rev-vdW-DF2 run on SiH3CH3* → SiH2CH3* + H* step on a CoSi(100) slab with Co/Si termination and 2.6 acac per nm² already adsorbed, 1.56 nm² cell, acac: acetylacetonate (remark: this method missed its lab check on clean surfaces' barriers; the top lies below the separated reactants or products) finished: ETS − EIS, with the adsorbed reactant as initial state = 0.10 eV, reverse barrier height, Eb,rev, from products at infinite separation on the surface = -0.05 eV
r²SCAN ΔSCF on HSE06+D3(BJ) geometries run on amorphous HfO2 on monolayer WS2, Hf atom (bonded to 6 O at 1.96 to 2.30 Å; 1.9 Å from the defect's centre; 2.2 Å into the amorphous HfO2 from the interface) at an O vacancy (charge +2; 1.1 Å into the amorphous HfO2 from the interface) in a stack (remark: atoms' shifts narrowly missed their lab check; one small model of the interface; atoms move off their sites; the defect has rebonded away from its first site; the frozen core made Hf's shifts 21% too large in test molecules) finished: Hf 4f core-electron binding energy shift (ΔCEBE), zeroed at the interior average of the amorphous HfO2 film without the defect = 0.71 eV
r2SCAN run on interstitial Ag in amorphous Ru50Ti50, largest-void insertion with ionic relaxation, mean of the per-site values (remark: not checked against measurements; a learned potential made the glass; a lower path may be missing; the glass settled further at some sites; other atoms move most in some hops) finished: solution energy at the easiest hop's saddle against bulk Ag = 2.56 eV
r²SCAN on HSE06 geometries run on HfO2 (space group Pca21), W on Hf's site, charge -2, spin 1, about C1 symmetry, nucleus: Hf with 7 O at 2.04 to 2.30 Å and 1 W at 2.88 Å, 2.88 Å from the atom with the most spin (remark: hardly checked against measurements for such a metal; this charge is never the stable one; the electron may be partly the host's own; the isotropic part lacks core polarization) finished: Hf-177 isotropic HFCC = -8.66 MHz, axial part (A∥ − A_iso)/2 of the ¹⁷⁷Hf hyperfine tensor = -0.68 MHz
HISS run on F_O defect in a-In-Ga-Zn-O with a cation ratio of In:Ga:Zn = 1:3:6 (remark: a learned potential made the glass; not checked against measurements; some of the neutral vacancies are shallow in r2SCAN, and may ionise in a larger cell) finished: standard deviation over sites of the Fermi level, counted upwards from the conduction band minimum, at which the ion takes two electrons and parts into a neutral O vacancy and a distant ion (charge +1) = 0.26 eV
r2SCAN run on am-Ga2O3, Ga atom (bonded to 5 O; 3.19 Å from the defect) at an O vacancy (charge +2; the missing O was bonded to 4 Ga; nearest metals Ga at 2.0 Å, Ga at 2.1 Å, Ga at 2.5 Å, Ga at 2.7 Å and Ga at 3.1 Å) (remark: not checked against measurements; a learned potential made the glass; without the cell's charged background, about 0.2 eV higher per unit of positive charge; with the core hole its sign may differ) finished: initial-state Ga 1s binding energy relative to the average for gallium in the defect-free film = 0.11 eV, initial-state contribution to the Ga 1s binding energy shift, referenced to the same atom with no defect present = 0.10 eV
binary-encounter-Bethe (BEB) theory on G0W0 levels//ωB97X-D3(BJ) run on gaseous SiH(OEt)2, name: diethoxohydridosilicon (remark: this method missed its lab check) finished: σ_max (total electron-impact ionization) = 18.6 Å²
transition-state theory on HSE06-D3(BJ)//r²SCAN+rVV10 run on trimethylsilylated α-cristobalite SiO2(101), with 2.4 OSiMe3 and 2.4 OH per nm², reaction O-H* + WF6 → O-WF5* + HF (first ligand exchange), in-plane supercell area of 1.63 nm² (remark: r2SCAN+rVV10 missed its lab check on barriers) finished: log10 of the pseudo-first-order rate constant (s⁻¹) for reaction of a free site with the gas at 1 Torr and 100 °C = -9.6, log10 of the pseudo-first-order rate constant (s⁻¹) for reaction of a free site with the gas at 1 Torr and 200 °C = -7.5, log10 of the pseudo-first-order rate constant (s⁻¹) for reaction of a free site with the gas at 1 Torr and 300 °C = -6.1, log10 of the pseudo-first-order rate constant (s⁻¹) for reaction of a free site with the gas at 1 Torr and 400 °C = -5.1, base-10 log of the elementary-step rate constant, in s⁻¹, from the adsorbed initial state at 100 °C = -2.8, base-10 log of the elementary-step rate constant, in s⁻¹, from the adsorbed initial state at 200 °C = 0.2
rev-vdW-DF2//r²SCAN+rVV10 run on NH2/NH-terminated β-Si3N4(0001) (6.0 NH2 nm⁻², 6.0 NH nm⁻²), reaction N-SiHCl2* + NH2 → N-SiCl2(NH2)* + H (ligand's substitution by a radical; following N-H* + SiHCl3 → N-SiHCl2* + HCl; the grafted Si is bonded to one NH of the surface), A = 1.50 nm² per surface cell (remark: not checked against measurements) finished: energy of the separated products relative to the separated reactants = -0.74 eV
rev-vdW-DF2 run on bare NiAl(110), ordered monolayer of the phosphonic acid C7H9O3P (R-PO(OH)2 → RPO3H* + ½ H2, R = benzyl), 4.33 molecules per nm², 2 per cell (remark: this kind of calculation missed its lab check) finished: ML thickness (top atom of uncoated substrate to top atom of film, leaving out H) = 7.9 angstrom
HSE06 run on (Na, Y)-codoped w-ZnO with Na on 16.7% and Y on 16.7% of cation sites, σ = 0, single SQS configuration, Zn32Na8Y8O48 (remark: this method missed its lab check) finished: calculated band-gap energy (counting any defect levels) = 2.64 eV
r2SCAN run on amorphous In-Zn-O with In:Zn = 5:1, In atom (with a share of the trapped electrons; neighbours O at 2.13, 2.15, 2.34 and 2.54 Å; nearest metal In at 2.93 Å; 1.7 Å from the defect) at an O vacancy holding one H (charge -1; as H on metal; the missing O was bonded to 3 In; nearest metals In at 1.7 Å, In at 1.9 Å, In at 2.3 Å, Zn at 3.0 Å and In at 3.8 Å) (remark: a learned potential made the glass; it may ionize in a larger cell; metals trap two of the electrons, and in HSE06 such forms are almost never as stable as charge +1) finished: gain ΔNs in sphere-integrated s-state occupation, referenced to the same atom in the defect-free system = 0.12